First-principles data

| Compound | Functional | Remark | Result |
|---|---|---|---|
| asymmetric Σ3 [1-10] tilt boundary with (11-1) and (-1-15) boundary planes in NiAl with the CsCl structure | RPBE | not checked against measurements | grain boundary energy 0.512 J/m² |
| the (112)[1-10] symmetric tilt grain boundary in rutile SnO2 | DFT-PBEsol | not checked against measurements | grain boundary energy 1.336 J/m² |
| twin boundary parallel to (401) in β-phase Ga2O3 | DFT-r2SCAN | not checked against measurements | grain boundary energy 0.996 J/m²; excess volume per area 0.37 Å |
| fcc Cu Σ5(310)[001] symmetric tilt grain boundary | DFT-r2SCAN | this method missed its lab check | grain boundary energy 0.972 J/m²; excess volume per area 0.33 Å |
| the Σ15 (5-12)[11-2] symmetric tilt grain boundary in fcc Ir | DFT-PBEsol | the same calculation in r2SCAN missed its lab check | grain boundary energy 2.025 J/m² |
| asymmetric 33.6° grain boundary (-2 -13 5)/(-3 -3 2) (Σ33) in bcc Ta | DFT-r2SCAN | not checked against measurements; a lower structure may exist | grain boundary energy 1.36 J/m² |
| Σ41 (443)[1-10] symmetric tilt grain boundary in diamond-cubic Si | DFT-r2SCAN | not checked against measurements | grain boundary energy 0.480 J/m²; excess volume per area 0.16 Å |
| Σ3 (110) twist grain boundary in rock-salt TiC | DFT-PBEsol | not checked against measurements | grain boundary energy 2.517 J/m² |
| Σ51 (117)[1-10] symmetric tilt grain boundary in CsCl-type RuAl | DFT-r2SCAN | not checked against measurements | grain boundary energy 1.546 J/m²; excess volume per area 0.19 Å |
| symmetrical tilt grain boundary (11-27)[1-100] in hcp hafnium | DFT-PBEsol | the same calculation in r2SCAN missed its lab check; may depend on the cell's size | grain boundary energy 0.907 J/m² |
| asymmetric 54.0° grain boundary (-2 -11 8)/(-4 -1 2) (Σ63) in bcc Mo | DFT-r2SCAN | not checked against measurements | grain boundary energy 2.02 J/m² |
| the (112)[1-10] symmetric tilt grain boundary in C11b MoSi2 | RPBE | not checked against measurements | grain boundary energy 1.503 J/m² |